DFT results

K2Au2ZrTe4 [P2], C222 order with 50% unlike pairs
functional: DFT (r2SCAN)
average volume per atom: 32.7 Å3/atom